## SrP3 (space group C2/m), P-site Sn (SnP) (site 2 of 4), 1 of 24 replaced
LDA results
computed gap between filled and empty levels: 0.000 eV

## Zn4STe3 (space group P3m1), Au substituting for Zn (site 4 of 4), 1 in 16
LDA results
computed gap between filled and empty levels: 0.000 eV

## Ba2UMnO6 (space group Fm-3m), W substituting for U, 1 in 4
HSE results
computed gap between filled and empty levels: 1.440 eV
net spin moment of the cell: 20 μB
largest spin moment on one atom: 4.078 μB

## Al4InCuO8 (space group F-43m), neutral F at an interstitial site (F_i), 28-site supercell
HSE results
computed gap between filled and empty levels: 1.116 eV
net spin moment of the cell: 1 μB
largest spin moment on one atom: 0.763 μB

## ordered In0.75Ga0.25Se0.5S0.5 (space group P3m1), neutral missing In atom (VIn) (site 5 of 6), 48-site supercell
rVV10 results
computed gap between filled and empty levels: 0.000 eV

## molybdenum oxytetrachloride (space group I4), O-site P (PO), 1 of 4 replaced
HSE06+D3(BJ) results
remark: doubtful: the cell's symmetry or starting geometry may have kept it from a lower structure
computed gap between filled and empty levels: 0.717 eV

## Al2TiCl8 (space group C2/c), Ti-site Nb (NbTi), 1 of 4 replaced
optPBE-vdW results
computed gap between filled and empty levels: 0.454 eV

## SnCdSiO5 (space group C2/c), neutral missing Cd atom (VCd), 48-site supercell
DD-RSH-CAM results
computed gap between filled and empty levels: 3.699 eV
net spin moment of the cell: 2 μB
largest spin moment on one atom: 0.913 μB

## ordered In0.75Ga0.25As0.5Sb0.5 (space group Amm2)
HSE results
computed gap between filled and empty levels: 0.000 eV

## ordered In0.5Ga0.5Se0.5Te0.5 (space group P63mc), In-site Cd (CdIn), 1 of 8 replaced
rVV10 results
remark: doubtful: the moment doesn't fit the electron count, so bands are partly filled on this k-mesh
computed gap between filled and empty levels: 0.000 eV

## Ga6Al2N3As5 (space group P1), C substituting for N (site 2 of 3), 1 in 6
r2SCAN+D3(BJ) results
computed gap between filled and empty levels: 0.000 eV

## NiSe2V2O10 (space group P-1), neutral Ni interstitial, 30-atom cell
GGA-PBEsol results
computed gap between filled and empty levels: 0.000 eV

## VNbTa2O10 (space group Amm2), Ta-site Mo (Mo_Ta) (site 1 of 2), 1 of 4 replaced
DD-RSH-CAM results
computed gap between filled and empty levels: 1.712 eV
net spin moment of the cell: 1 μB
largest spin moment on one atom: 0.541 μB

## B6P2AsSb3 (space group P3m1), neutral missing B atom (VB) (next to 3 As and 1 Sb), 48-site supercell
GGA-PBEsol results
computed gap between filled and empty levels: 0.000 eV

## Hf2PbSrO6 (space group Amm2), O-site N (NO) (site 4 of 4), 1 of 18 replaced
r2SCAN0 results
computed gap between filled and empty levels: 3.413 eV
net spin moment of the cell: 1 μB
largest spin moment on one atom: 0.564 μB

## Ag2HgSnS3Se (space group Cm)
r2SCAN+D3(BJ)-ATM results
computed gap between filled and empty levels: 0.190 eV

## chalcopyrite zinc tin arsenide, As-site P (PAs), 1 of 16 replaced
GGA-PBEsol results
computed gap between filled and empty levels: 0.017 eV

## Al7P5Sb2 (space group Cm), Al-site Pb (PbAl) (site 1 of 7), 1 of 21 replaced
HSE results
computed gap between filled and empty levels: 0.000 eV
largest spin moment on one atom: 0.111 μB

## In7P3As4 (space group R3m), neutral In vacancy (site 4 of 7), 42-atom cell
r²SCAN results
remark: doubtful: the moment doesn't fit the electron count, so bands are partly filled on this k-mesh
computed gap between filled and empty levels: 0.000 eV

## TiBi2SrO6 (space group R3), Bi-site Ge (GeBi) (6-fold site), 1 of 6 replaced
r²SCAN results
computed gap between filled and empty levels: 0.609 eV

## Ba2KO6I (space group R-3), neutral F at an interstitial site (F_i), 30-site supercell
SCAN0 results
computed gap between filled and empty levels: 3.981 eV
net spin moment of the cell: 1 μB
largest spin moment on one atom: 0.563 μB

## ordered In0.6Ga0.4P0.4Sb0.6 (space group C2), Ga-site Ni (NiGa), 1 of 6 replaced
GGA-PBEsol results
computed gap between filled and empty levels: 0.000 eV

## HfSr4O6 (space group R-3c), neutral H at an interstitial site (H_i), 44-site supercell
PBEsol0 results
computed gap between filled and empty levels: 0.000 eV

## B4PAsSb2 (space group I-42m), neutral Sb vacancy, 32-atom cell
HSE results
remark: doubtful: the moment doesn't fit the electron count, so bands are partly filled on this k-mesh
computed gap between filled and empty levels: 0.000 eV
net spin moment of the cell: 1.5 μB
largest spin moment on one atom: 0.146 μB

## ordered Hf0.5Zr0.5Se1.5Te0.5 (space group Pm), neutral Hf self-interstitial (Hf_i), 24-site supercell
rVV10 results
computed gap between filled and empty levels: 0.000 eV

## YSc7N8 (space group Pmmm), Al substituting for Sc (site 3 of 4), 1 in 14
rev-vdW-DF2 results
computed gap between filled and empty levels: 0.050 eV

## Li2O (space group Fm-3m), Sn substituting for Li, 1 in 16
B3LYP results
computed gap between filled and empty levels: 1.323 eV
net spin moment of the cell: 0.992 μB
largest spin moment on one atom: 0.345 μB

## HgCu2SiSe4 (space group Pmn21), Cu-site Fe (FeCu), 1 of 8 replaced
r2SCAN+rVV10 results
computed gap between filled and empty levels: 0.000 eV

## Si2CN4 (space group Pc), Si-site Nb (NbSi), 1 of 8 replaced
PBE0 results
computed gap between filled and empty levels: 2.476 eV
net spin moment of the cell: 1 μB
largest spin moment on one atom: 0.744 μB

## ordered SnS1.5Se0.25Te0.25 (space group R3m), neutral missing S atom (VS) (site 2 of 2), 24-site supercell
SCAN+rVV10 results
computed gap between filled and empty levels: 0.000 eV

## V2Si2O7 (space group C2/m)
HSE results
computed gap between filled and empty levels: 2.808 eV
largest spin moment on one atom: 1.693 μB

## ordered In0.5Ga0.5As0.375Sb0.625 (space group Cm), Sb-site Se (SeSb) (site 1 of 4), doped with 20% selenium
optB86b-vdW results
computed gap between filled and empty levels: 0.000 eV